First-principles data

InAs (F$\bar{4}$3m, No. 216), 90° Lomer dislocation, Burgers vector 1/2⟨110⟩, line along ⟨110⟩, glide plane (001), core structure: 5/7 ring, dipole array with cores 21 Å apart by DFT-r2SCAN (remark: not checked against measurements; the crystal between the cell's cores is strongly sheared) => (ΔV/V$_{bulk}$)_min of the atomic Voronoi cells at the As core -9.5 %, max[(V$_{Voronoi}$ − V$_{bulk}$)/V$_{bulk}$] over atoms at the As core 15.2 %
otherwise clean GaAs(111)A-2×2, reaction CH3* + H* → CH4(g) (recombinative desorption) at two bonded surface atoms (Ga-CH3 and As-H), 1.66 nm² cell by rev-vdW-DF2//r²SCAN+rVV10 (remark: not checked against measurements) => E$_{rxn}$ to fully separated products -0.63 eV, energy change of reaction up to the adsorbed products -0.74 eV, E$_{des}$ of the gaseous product 0.11 eV
NiAs-type NiSb by RPBE + Boltzmann transport with electron-phonon scattering (remark: the same calculation in r2SCAN missed its lab check) => phonon-limited electrical resistivity along a at 295 K 9.98 micro-ohm cm, phonon-limited electrical resistivity along c at 295 K 12.9 micro-ohm cm, phonon-limited resistivity 3/Tr(σ) at 295 K 10.8 micro-ohm cm, λ$_{mfp}$ at 295 K, from ρλ/ρ$_e$-ph 8.96 nm
clean Cu(111) surface, reaction RuO4 → RuO4* (between the inhibitors) at a full inhibitor layer of butanoic acid (bound by nPrCOOH → C4H7O2* + ½ H2; 6.1 per nm²), less one molecule per cell,, 1.48 nm² cell, gas at 10 Pa by transition-state theory on rev-vdW-DF2//r²SCAN+rVV10 (remark: not checked against measurements; from a constrained structure, not a true saddle; the inhibitors move aside, over an unknown barrier; the top may be a constrained point on the way into the layer; with estimated vibrations) => log10(k_−1/s⁻¹) for the reverse step at 250 °C -3.9, log10 of the reaction probability at 250 °C -1.5
vacancy-compensated Y-doped Pca2₁ Hf$_{0.5}$Zr$_{0.5}$O$_2$, Y on 6.25% of cation sites and vacancies on 1.56% of O sites, clamped to the polar phase's (001) plane at -3% biaxial strain, in its own lowest orientation, one quasi-random Hf15Zr15Y2O63 cell by HSE06 on r²SCAN+rVV10 geometries (remark: not checked against measurements) => total energy difference with respect to the Pca2_1 ferroelectric film -63.6 meV per formula unit
gas-phase reaction TiCl3(NHMe) → TiHCl3 + HN=CH2 by ωB97M(2)//PBE0-D3(BJ) (remark: not checked against measurements) => ΔH(298 K) of reaction 242.5 kJ mol⁻¹
slab model of the orthorhombic Pca21 Hf$_{0.5}$Zr$_{0.5}$O$_2$ (111) surface (free-standing, 8 cation layers), polar axis c, Hf and Zr in alternate planes, with 1 × (F⁻ added on the positive face and O replaced by F on the negative face) per 45 Å² cell by r²SCAN+rVV10 (remark: not checked against measurements) => ⟨M–F⟩ bond length of 2-coordinated F at the negative polar (P⁻) termination 2.17 Å, average Bader charge of 2-fold cation-coordinated fluorine at the negatively polarized surface -0.78 e, ⟨M–O⟩ bond length of 2-coordinated O at the negative polar (P⁻) termination 1.99 Å, average Bader charge of 2-fold cation-coordinated oxygen at the negatively polarized surface -1.26 e, ⟨M–O⟩ bond length of 3-coordinated O at the negative polar (P⁻) termination 2.15 Å, average Bader charge of 3-fold cation-coordinated oxygen at the negatively polarized surface -1.33 e
stack of Al2O3 on Al0.25Ga0.75N(0001), interface 2, the N face, (000-1), of Al0.25Ga0.75N against Al2O3 by DFT-HSE06 (remark: one small model of the interface; this method missed its lab check) => valence-band offset between Al$_{0.25}$Ga$_{0.75}$N and amorphous Al$_2$O$_3$, positive when the Al$_{0.25}$Ga$_{0.75}$N VBM is higher 1.03 eV, conduction band minimum of amorphous Al$_2$O$_3$ relative to the Al$_{0.25}$Ga$_{0.75}$N conduction band minimum 0.70 eV